{"compound": "TaNbW2Te8", "space_group": "#6", "method": "PBEsol", "average volume per atom [Å3/atom]": 25.0}